Calculated properties

[AM05] LaCdSi (Cmcm): V/N = 24.1 Å³ per atom
[GGA-PBEsol] LaRuIrB2 (I-4m2): V/N = 15.3 Å³ per atom